DFT results

| formula | system | functional | remark | Cl 2p3/2 binding energy shift relative to Cl bonded to Sn in gas-phase SnCl4 [eV] |
|---|---|---|---|---|
| dimerized Si(100) (2×1) fully covered by OH/H pairs, one per dimer, with the OH groups in line along one side of the row | Cl atom (bonded to Si of the surface) of reacted SnCl4 (split into Cl3Sn (on Si) and Cl (on Si)), coverage 0.85 × 10¹⁴ cm⁻² | PBEsol ΔSCF on r2SCAN+rVV10 geometries | not checked against measurements; the surface is metastable, as it has a lower form; other products may be lower | -2.60 |